Compound, Symmetry, System, Functional, Remark, Substitution energy E_sub [eV]
AgAlO2, Pna2_1, "Pb substitutional on Al, substituted fraction x = 1/8", HSE06 hybrid DFT, doubtful: it includes the strain energy of another functional's geometry, 7.42
MgSc3Ni8, Cm, "Pd substitutional on Ni (site 1 of 4), substituted fraction x = 1/24", GGA-PBEsol, -, -0.30
La2Au4Ga3Al, C222, "Pd substituting for Au (site 2 of 3), 1 in 12", r2SCAN+SOC, doubtful: it includes the strain energy of another functional's geometry, -0.26
CuHg2InS4, Pmn2_1, "Zn substitutional on Cu, substituted fraction x = 1/4", DFT-LDA, doubtful: it includes the strain energy of another functional's geometry, -0.13
tetradymite-type Sb2SeTe2, R-3m, "Pb substitutional on Sb, substituted fraction x = 1/14", r2SCAN+D3(BJ), -, -0.37
Nb2Fe3Co, R-3m, "Mn substitutional on Co, substituted fraction x = 1/4", r2SCAN meta-GGA, -, 0.21
Fe2B, I4/mcm, "Cu substitutional on Fe, substituted fraction x = 1/16", GGA-PBEsol, -, 1.07
Ga3Al2P4Sb, Cm, "Mg substitutional on Al (next to 4 P), substituted fraction x = 1/6", r2SCAN+SOC, -, 0.51